| Compound | Symmetry | System | Functional | Remark | Result |
|---|---|---|---|---|---|
| HfO2 | Pca21 | N on O's site next to interstitial H, charge +1, spin 1/2, on the O site with 3 Hf at a mean 2.10 Å, about C1 symmetry | r2SCAN on HSE06 geometries | this charge is never the stable one; the electron may be partly the host's own | sum of H atomic spin populations 0.03 electrons; sum of Hf atomic spin populations 0.01 electrons; sum of N atomic spin populations 0.60 electrons; sum of O atomic spin populations 0.37 electrons |
| ordered Hf₀.₅Zr₀.₅O₂ | Pc | substitutional Sr on the Hf site adjacent to H at an interstitial site, polar orthorhombic, layer-by-layer Hf/Zr ordering on (001), defect charge 0, total spin 1/2, defect point group ≈ C1 | PBEsol on HSE06 geometries | this charge is never the stable one | sum of H atomic spin populations 0.00 electrons; sum of Hf atomic spin populations -0.01 electrons; sum of O atomic spin populations 0.99 electrons; sum of Sr atomic spin populations 0.02 electrons; sum of Zr atomic spin populations 0.00 electrons |
| cubic Y2O3 | Ia-3 | vacancy of Y next to interstitial H, charge -1, spin 1/2, on the Y site with 6 O at a mean 2.28 Å, about C1 symmetry | PBEsol on HSE06 geometries | this charge is never the stable one | sum of H atomic spin populations 0.00 electrons; sum of O atomic spin populations 1.02 electrons; sum of Y atomic spin populations -0.02 electrons |